{"formula": "CaBeGe", "sg": "P-6m2", "case": "(0001) surface", "xc": "r2SCAN", "surface energy γ [J/m²]": 1.23}
{"formula": "SnGa4Sb2Te", "sg": "I-42m, No. 121", "xc": "HSEsol", "enthalpy of formation [eV/atom]": -0.20}
{"formula": "FeMn3S6 (11-26)", "sg": "R-3, No. 148", "xc": "r2SCAN", "vacuum work function [eV]": 5.45}
{"formula": "Ga4Sc3", "sg": "Immm, No. 71", "xc": "r2SCAN+rVV10", "remark": "the magnetic order is undecided", "net spin moment [μ_B/atom]": 0.00}
{"formula": "GaLaTeO6", "sg": "P-31c, No. 163", "case": "temperature: 300", "xc": "Boltzmann equation in the hybrid HSE06", "orientationally averaged κph at T = 300 K from the BTE with HSE06 force constants [W m⁻¹ K⁻¹]": 7.18, "smallest eigenvalue of κ_lat (HSE06, phonon BTE, T = 300 K) [W m⁻¹ K⁻¹]": 6.07, "anisotropy factor κ_lat(max)/κ_lat(min) at T = 300 K from the BTE with the HSE06 hybrid functional": 1.28, "HSE06-BTE average phonon linewidth normalized by frequency at 300 K [%]": 1.47, "HSE06 BTE fraction of phonon thermal conductivity arising from intermode tunneling at 300 K [%]": 4.72}
{"formula": "Ba3Sn2P4", "sg": "P21/c", "case": "(21-2) surface", "xc": "r2SCAN+rVV10", "surface energy γ [J/m²]": 0.62}
{"formula": "Sc2GeTe4", "sg": "C2/m", "case": "temperature: 300, bands: hse06, carriers: holes, doping: 19", "xc": "r2SCAN's bands fitted to HSE06's (with spin-orbit coupling)", "bandgap of the input band structure (HSE06 with SOC) [eV]": 1.15}
{"formula": "NaLiGeF6", "sg": "P312", "xc": "r2SCAN+rVV10", "enthalpy of formation [eV/atom]": -2.98}
{"formula": "Ga2Se2S", "sg": "Imm2, No. 44", "xc": "HSE06 with spin-orbit coupling", "bandgap calculated using HSE06 with SOC [eV]": 2.25}
{"formula": "CaMg3Ti4O12", "sg": "Im-3", "xc": "r2SCAN+U", "B0 [GPa]": 208}
{"formula": "FeV3Zr2", "sg": "R-3m, No. 166", "xc": "r2SCAN", "B0 [GPa]": 117}
{"formula": "AuNiRb2O4 (001)", "sg": "Amm2, No. 38", "xc": "r2SCAN", "surface energy γ [J/m²]": 0.31}
{"formula": "Ga2SiO5", "sg": "P-1", "case": "temperature: 300, grain: 20, mass of: Ga, mass: 27.0", "xc": "Boltzmann equation in r2SCAN, with Ga's mass set to 27", "orientationally averaged lattice thermal conductivity κ_lat with boundary scattering in 20 nm grains and the mass of one element changed (r²SCAN-BTE, T = 300 K) [W m⁻¹ K⁻¹]": 4.34}
{"formula": "Pd2GdNaF8", "sg": "I422, No. 97", "xc": "HSE06", "calculated band gap [eV]": 3.35}
{"formula": "wurtzite-stannite Cu2HgGeS4", "sg": "Pmn21", "case": "temperature: 300", "xc": "r2SCAN", "lattice thermal conductivity along the most conductive direction at 300 K (BTE, r2SCAN) [W m⁻¹ K⁻¹]": 1.95, "lattice contribution to the thermal conductivity at 300 K (directional average, single isotope per element, r2SCAN + BTE) [W m⁻¹ K⁻¹]": 1.67, "4ph scattering rate Γ_4ph normalised by the total rate for heat-carrying modes at 300 K (BTE with r2SCAN force constants) [%]": 21.0, "phonon MFP at 50% of cumulative κL at 300 K from the Boltzmann transport equation with r2SCAN [nm]": 99.5, "r2SCAN-BTE κl ∥ a at 300 K [W m⁻¹ K⁻¹]": 1.95, "lattice thermal conductivity along the b axis at 300 K (BTE, r2SCAN) [W m⁻¹ K⁻¹]": 1.54}
{"formula": "Zr4N", "sg": "P2/m, No. 10", "case": "spin-orbit: if heavy", "xc": "phonons alone in r2SCAN, at 300 K", "ρph(300 K) from r2SCAN with any SOC correction [micro-ohm cm]": 75.81, "conduction-electron mean free path at 300 K calculated with r2SCAN plus any correction for spin-orbit interaction [nm]": 3.5}
{"formula": "Fe13Si2", "sg": "P-1", "case": "(221) surface", "xc": "r2SCAN", "surface energy γ [J/m²]": 2.36}
{"formula": "Be2Ge2As3P (210)", "sg": "C2, No. 5", "xc": "r2SCAN+rVV10", "surface energy γ [J/m²]": 1.17}
{"formula": "Hg4TeSe2S", "sg": "I-42m, No. 121", "xc": "r2SCAN+rVV10", "volume [Å3/atom]": 29.4}
{"formula": "CdRh2O4", "sg": "Fd-3m", "xc": "r2SCAN", "volume [Å3/atom]": 12.2}
{"formula": "Cr2CoSe4", "sg": "C2/m, No. 12", "xc": "r2SCAN", "B0 [GPa]": 67}
{"formula": "Sr3SbBO3", "sg": "P6_3/mmc, No. 194", "xc": "r2SCAN+rVV10", "modulus of elasticity in shear [GPa]": 40, "E-modulus [GPa]": 98}
{"formula": "VMg2N3", "sg": "Cmc2_1, No. 36", "xc": "r2SCAN+rVV10", "D_calc [g/cm³]": 3.29, "formation energy with respect to competing phases [meV atom⁻¹]": -100, "cohesive energy [eV/atom]": 5.02}
{"formula": "Sn3BiLiTe5", "sg": "R3m, No. 160", "xc": "HSE06", "calculated direct gap Eg^dir [eV]": 0.51, "D_calc [g/cm³]": 6.39, "formation energy with respect to competing phases [meV atom⁻¹]": 14}